DFT results

[r²SCAN] La2ZnRhO6 (No. 148): Curie point = 46 K, mean-field critical temperature = 59 K, θCW = 59 K, width of the magnon spectrum = 53 meV, magnon stiffness = 147 meV Å², Aex = 0.48 pJ/m
[r²SCAN] Ba4MnTa3O12 (No. 229): Curie point = 204 K, mean-field critical temperature = 237 K, θCW = 237 K, magnon stiffness = 399 meV Å², Aex = 2.3 pJ/m
[r²SCAN] Zr3Mn2Au (No. 123): Curie point = 990 K, mean-field critical temperature = 1290 K, θCW = 1290 K, width of the magnon spectrum = 394 meV, magnon stiffness = 759 meV Å², Aex = 12 pJ/m
[r²SCAN] Zr3Mn2Ag (No. 123): Curie point = 963 K, mean-field critical temperature = 1250 K, θCW = 1250 K, width of the magnon spectrum = 367 meV, magnon stiffness = 738 meV Å², Aex = 12 pJ/m
[r²SCAN] K2IrBr2Cl4 (No. 139): Curie point = 144 K, mean-field critical temperature = 192 K, θCW = 192 K
[r²SCAN] RbNi2F6 (No. 227): Curie point = 233 K, mean-field critical temperature = 313 K, θCW = 313 K, width of the magnon spectrum = 152 meV, magnon stiffness = 340 meV Å², Aex = 3.2 pJ/m
[r²SCAN] Ag3PtCl2F6 (C2/m): Curie point = 7.0 K, mean-field critical temperature = 24 K, θCW = 8.5 K
[r2SCAN+U] SrEu2(AsO4)2 (R-3m): Curie point = 13 K, mean-field critical temperature = 25 K, θCW = 25 K, width of the magnon spectrum = 3.4 meV, magnon stiffness = 3.1 meV Å²